Simulation summary

When rhombohedral ScInSeTe2 (space group R-3m) (lattice parameters set to BiScSeTe2 values) is calculated with r2SCAN+rVV10, the calculated smallest direct gap is 1.182 eV.

When trigonal Zn3Mg3S4Te2 (space group P3m1) is calculated with DFT-HSE06, the calculated smallest direct gap is 1.125 eV and the directional harmonic mean hole mass ⟨1/mh*⟩⁻¹ is 0.429 m_0.

We ran DD-RSH-CAM on KScPo2 (space group P63/mmc) and found that its calculated smallest direct gap is 1.903 eV.

When rhombohedral indium scandium oxide InScO3 (space group R32) (lattice parameters set to InGaO3 values) is calculated with DFT (LDA), the calculated smallest direct gap is 3.489 eV.